Simulation summary

## Zr [P6_3/mmc], pure shear stress on the (0001) plane in the [1-100] direction
r²SCAN results
separation of the neighboring zirconium atoms pulled apart most when sheared to 0% strain: 3.186 Å
separation of the neighboring zirconium atoms pulled apart most when sheared to 1.4% strain: 3.207 Å
separation of the neighboring zirconium atoms pulled apart most when sheared to 3.5% strain: 3.241 Å
separation of the neighboring zirconium atoms pulled apart most when sheared to 7% strain: 3.300 Å
separation of the neighboring zirconium atoms pulled apart most when sheared to 10.5% strain: 3.376 Å
separation of the neighboring zirconium atoms pulled apart most when sheared to 14% strain: 3.460 Å